First-principles data

According to DD-r²SCANH with spin-orbit coupling, tetragonal TiZr2GeO8 [No. 121] has an Eg^dir − Eg (DD-r2SCANH) of 0.00 eV.
According to DD-r²SCANH with spin-orbit coupling, orthorhombic Y2W3O12 [Pbcn] has an Eg^dir − Eg (DD-r2SCANH) of 0.06 eV.
According to DD-r²SCANH with spin-orbit coupling, BaGeO(TeO3)2 [Ama2] has an Eg^dir − Eg (DD-r2SCANH) of 0.31 eV.
According to DD-r²SCANH with spin-orbit coupling, cubic NaCs2As3O9 [No. 198] has an Eg^dir − Eg (DD-r2SCANH) of 0.02 eV.